ωB97X-D3(BJ) predicts that the gas-phase reaction Al(NH2)2F + NH3 → Al(NH2)3 + HF has an entropy of reaction at 298 K and 1 bar of -4.9 J/(mol K) and a ZPE correction to ΔH_rxn of -7.3 kJ/mol.
ωB97X-D3(BJ) predicts that the gas-phase abstraction W((CH3)3CN)2(N(CH3)2)2 + H → W(CH3C(CH2)(CH3)N)((CH3)3CN)(N(CH3)2)2 + H2 has an entropy of reaction at 298 K and 1 bar of 33.3 J/(mol K) and a ZPE correction to ΔH_rxn of -12.4 kJ/mol.
ωB97X-D3(BJ) predicts that the gas-phase ligand-exchange reaction In(CH3)F2 + Al(CH3)3 → In(CH3)2F + Al(CH3)2F has an entropy of reaction at 298 K and 1 bar of 6.0 J/(mol K) and a ZPE correction to ΔH_rxn of 2.8 kJ/mol.
ωB97X-D3(BJ) gives the gas-phase reaction TiCl3F + HF → TiCl2F2 + HCl an entropy of reaction at 298 K and 1 bar of 5.8 J/(mol K) and a ZPE correction to ΔH_rxn of -4.1 kJ/mol.
ωB97X-D3(BJ) gives the gas-phase ligand exchange Ti(CH3)2Cp2 + AlH3 → TiH(CH3)2Cp + AlH2Cp an entropy of reaction at 298 K and 1 bar of 76.7 J/(mol K) and a ZPE correction to ΔH_rxn of -11.0 kJ/mol.
ωB97X-D3(BJ) gives the gas-phase ligand-exchange reaction SiH(CH2CH3)(CH3)2 + Zn(C2H5)2 → SiH(CH2CH3)2(CH3) + Zn(C2H5)(CH3) an entropy of reaction at 298 K and 1 bar of -0.5 J/(mol K) and a ZPE correction to ΔH_rxn of -0.4 kJ/mol.
ωB97X-D3(BJ) gives Rh(Me-amd)(CO)2 + HF → RhH(Me-amd)F(CO)2 (oxidative addition, gas phase) (Me-amd: N,N'-dimethylacetamidinate) (remark: a species has a lower, rearranged form) an entropy of reaction at 298 K and 1 bar of -145.7 J/(mol K) and a ZPE correction to ΔH_rxn of 5.6 kJ/mol.
ωB97X-D3(BJ) predicts that the gas-phase protolysis Nb(N(CH3)2)5 + CH3CH(CH3)OH → Nb(CH3CH(CH3)O)(N(CH3)2)4 + HN(CH3)2 has an entropy of reaction at 298 K and 1 bar of 5.6 J/(mol K) and a ZPE correction to ΔH_rxn of 1.0 kJ/mol.
ωB97X-D3(BJ) gives the gas-phase ligand-exchange reaction Ir(acac)(CO)2 + Al(CH3)2Cl → IrCl(CO)2 + Al(acac)(CH3)2 (acac: acetylacetonate) an entropy of reaction at 298 K and 1 bar of 8.4 J/(mol K).
ωB97X-D3(BJ) gives the vapor-phase conversion of PtF6 to Pt(CH3CH(CH3)O)F5 by protonolysis with CH3CH(CH3)OH (byproduct HF) (remark: a species has a lower, rearranged form) an entropy of reaction at 298 K and 1 bar of -0.6 J/(mol K) and a ZPE correction to ΔH_rxn of -11.2 kJ/mol.
ωB97X-D3(BJ) gives the gas-phase reaction Hf(CH3)2Cp2 + SiH3NHSiH3 → Hf(N(SiH3)2)(CH3)Cp2 + CH4 (second reactant: a molecular model of an imide bridge; surface modeled: silicon nitride) an entropy of reaction at 298 K and 1 bar of -49.9 J/(mol K).
ωB97X-D3(BJ) predicts that the gas-phase ligand exchange PtCl2(CO)2 + In(CH3)3 → Pt(CH3)Cl(CO)2 + In(CH3)2Cl has an entropy of reaction at 298 K and 1 bar of -0.7 J/(mol K) and a ZPE correction to ΔH_rxn of 5.4 kJ/mol.